Calculated properties

crystal; space group; method; result
CuAu-ordered GaAlN₂; -; HSE06; "theoretical lowest direct bandgap 4.18 eV; theoretical Eg^SOC 4.17 eV; mass per unit volume 4.76 g/cc; energy above the lowest-energy combination of other phases 19 meV atom⁻¹"
Mg9MnO10; Cmmm; r2SCAN+U; bulk modulus K 165 GPa